Simulation summary

Al2GaP3 (space group Cc)
functional: HSE06
shortest distance from Al to its first shell of neighbours: 2.366 Å
longest distance from Al to its first shell of neighbours: 2.368 Å

AlBiO3 (space group C2/m)
functional: r2SCAN
shortest distance from Al to its first shell of neighbours: 1.881 Å
longest distance from Al to its first shell of neighbours: 1.964 Å

In3AlGaP2As3 (space group Pm)
functional: HSE06
shortest distance from Al to its first shell of neighbours: 2.443 Å
longest distance from Al to its first shell of neighbours: 2.505 Å

Ti2Nb4Mo8AlAg (space group C2/m)
functional: r2SCAN
shortest distance from Al to its first shell of neighbours: 2.749 Å
longest distance from Al to its first shell of neighbours: 2.773 Å

theta-Al2O3
functional: HSE06
shortest distance from Al to its first shell of neighbours: 1.753 Å
longest distance from Al to its first shell of neighbours: 1.999 Å

TiZn2Al5 (space group C2/m)
functional: r2SCAN
shortest distance from Al to its first shell of neighbours: 2.555 Å
longest distance from Al to its first shell of neighbours: 3.088 Å

AlB2N3 (space group Cm)
functional: r²SCAN+rVV10
shortest distance from Al to its first shell of neighbours: 1.760 Å
longest distance from Al to its first shell of neighbours: 1.969 Å

Al7Co2Mn2 (space group C2/m)
functional: r2SCAN
shortest distance from Al to its first shell of neighbours: 2.404 Å
longest distance from Al to its first shell of neighbours: 2.883 Å

AlPd2Sn (space group P21/c)
functional: r2SCAN
shortest distance from Al to its first shell of neighbours: 2.516 Å
longest distance from Al to its first shell of neighbours: 3.070 Å

Al2AsBiH2Rb2 (space group Pm)
functional: HSE06
shortest distance from Al to its first shell of neighbours: 1.656 Å
longest distance from Al to its first shell of neighbours: 1.660 Å

AgAl5Co2Ni2 (space group P2/m)
functional: r2SCAN
shortest distance from Al to its first shell of neighbours: 2.429 Å
longest distance from Al to its first shell of neighbours: 3.108 Å

ordered Ga0.375Al0.625As (space group Cm)
functional: r2SCAN
shortest distance from Al to its first shell of neighbours: 2.452 Å
longest distance from Al to its first shell of neighbours: 2.458 Å